We ran r²SCAN+rVV10 on AlMe3 adsorbed on α-cristobalite SiO2(101) with 2.4 OSiMe3 and 2.4 OH per nm² (undissociated, 0.61 molecules/nm²) (remark: distant slab atoms move, so it may depend on the cell's size; one of several forms of this termination) and found that its surface deformation energy is 0.41 eV, its energy cost of distorting the adsorbate from its free geometry to its adsorbed geometry is 0.25 eV, its ΔE_int of the deformed adsorbate and slab is -1.64 eV and its non-local van der Waals contribution to the adsorption energy is -0.53 eV.